When an O atom (bonded to 2 In, 1 Ga and 1 Zn; 3.68 Å from the defect) at an O vacancy (charge +2; the missing O was bonded to 1 In and 2 Ga; nearest metals Ga at 1.6 Å, Ga at 2.1 Å, In at 2.3 Å, In at 3.3 Å and Zn at 3.6 Å) in InGaZnO4 quenched into the amorphous state at 270 K ps⁻¹ is calculated with LAK on r2SCAN geometries (remark: such values missed their lab check; a learned potential made the glass; includes a lasting rearrangement of the glass), the ¹⁷O QCC (C_Q) is 2.00 MHz.